DFT results

Compound & Symmetry & System & Theory & Remark & Result & observed \\
\hline
KHF$_2$ & #140 & biaxially strained by +1.2% in the (110) plane & DFT-LDA & - & unit-cell parameter a 5.474 Å; cell parameter along the c axis 6.585 Å; density ρ 2.630 g cm⁻³; avg. NN distance r$_{NN}$ 1.521 Å; min. K–1NN distance 2.653 Å; longest K bond length in the first coordination shell 2.670 Å & unstrained KHF2 (F5_2 type, I4/mcm): a = 5.68, c = 6.82 Å; unstrained KHF2 (α, I4/mcm): density 2.37 g/cm³ (relative density) \\
yttrium scandium oxide (Y$_3$ScO$_6$) & #36 & - & TPSS & doubtful: it includes the strain energy of another functional's geometry & formation enthalpy -3.60 eV/atom & - \\